Simulation summary

With r2SCAN+rVV10, we obtain for Br6RbTl3 (space group No. 14) an E(VB) − E(VB−1) of 0.00 eV.

With r2SCAN+rVV10 shifted to the HSE06 gap, we obtain for C17H15N2O2 (space group No. 9) an index of refraction along b at a wavelength of 589 nm of 1.65, a principal refractive index at 589 nm (axis inclined 14° to c) of 2.00 and a refractive index at 589 nm in a direction 13° from the a axis of 2.35.

Calculations on Fr2Np2O7 (space group C2/m) with HSE06 yield a maximum absolute site-projected moment within Np spheres of 0.85 Bohr magnetons.

Calculations on BaBiFSe2 (space group No. 129) with r2SCAN+rVV10 yield an effective mass of holes in the a–b plane of 0.40 m₀ and a hole effective mass along [001] of 20 m₀.

With r2SCAN shifted to the HSE06 gap, we obtain for BaBePH (space group P3m1) a theoretical absorption edge offset above Eg of 0.69 eV, a direct absorption edge (α = 10 μm⁻¹) of 2.78 eV, a direct-transition absorption coefficient α(589 nm) of 0.00 per μm and an ideal solar conversion efficiency of a 0.5 micron thick PV cell without phonon-assisted absorption of 5.4 %.

Calculations on CoF12Ta2 (space group No. 2) with r2SCAN+U+rVV10 yield a Ta quadrupolar coupling constant CQ (absolute value) of 402 MHz and a highest ν_NQR(Ta) of 84.9 MHz.

Calculations on As2Li8Po (space group No. 71) with r2SCAN yield an average net Bader charge per Li atom of 0.86 e, an average net Bader charge per As atom of -2.54 e and an average net Bader charge per Po atom of -1.83 e.

Calculations on Ga2LaNi2 (space group No. 139) with r2SCAN yield a worst-axis ρ0λ of 20.0 ×10⁻¹⁶ Ω m².